First-principles data

Calculations on NiCoFe2 in R-3m with GGA-PBEsol (remark: doubtful) yield a spin polarization near the Fermi level of -39.78 %.
With PBE+D3(BJ), we obtain for SbTaBi2Cl2 in P-6m2 a V/N of 24 Å3/atom.
With GGA-PBE, we obtain for CaMnBi2 in P4/nmm (-2% biaxial strain in the (110) plane) a magnetization M of 0.0 μ_B/atom.
Calculations on Ni in Fm-3m with DFT-LDA yield a magnetization M of 0.6 μ_B/atom. Measurements on Ni (Fm-3m) find a saturation moment per atom of 0.606 μB (fcc, 0 K).